Calculated properties

When monoclinic Mg₄CdHg₅Te₁₀ in C2 is calculated with vdW-DF-cx (remark: doubtful: it includes the strain energy of another functional's geometry), the energy relative to the composition-weighted average of Mg₂Cd₃Te₅ and Mg₂Hg₃Te₅ in their I4̄m2 forms is -0.999 meV/atom.